Crystal, Space group, Case, Functional, Remark, Formation enthalpy [eV]
Ga2Al3As5, C2, "neutral As-on-Al antisite (site 2 of 2), 40-atom cell, from the pure elements", r²SCAN+D3(BJ)-ATM, doubtful: it includes the strain energy of another functional's geometry, 2.7